Q: What does r2SCAN+rVV10 give for MoCl5 adsorbed on a full inhibitor layer of ethanol (bound by EtOH + OH* → C2H5O* + H2O; 5.6 per nm²), less one molecule per cell, on Cu2O(100) with 5.6 bridging OH per nm² (a model of copper's native oxide) (1.43 nm² cell)?
A: The d(Cl_ads–Cu_surf), shortest is 2.57 angstrom, the d(Mo_ads–O_surf), shortest is 2.26 angstrom, the height of the precursor Mo atom above the topmost heavy atom of the undisturbed layer is 0.1 angstrom and the net charge of the adsorbed molecule by Bader charge analysis is -0.89 e.

Task: estimate the r2SCAN+rVV10 result for HfCl4 adsorbed on a full inhibitor layer of pivalic acid (bound by tBuCOOH → C5H9O2* + ½ H2; 3.4 per nm²), less one molecule per cell, on clean copper (111) surface (1.48 nm² cell) (remark: the inhibitors move aside, over an unknown barrier).
Answer: d(Cl_ads–Cu_surf), shortest 2.44 angstrom, d(Hf_ads–Cu_surf), shortest 2.87 angstrom, shortest distance from the molecule's Hf to an inhibitor's O 1.97 angstrom, height of the precursor Hf atom above the topmost heavy atom of the undisturbed layer -2.3 angstrom and net charge of the adsorbed molecule by Bader charge analysis -0.09 e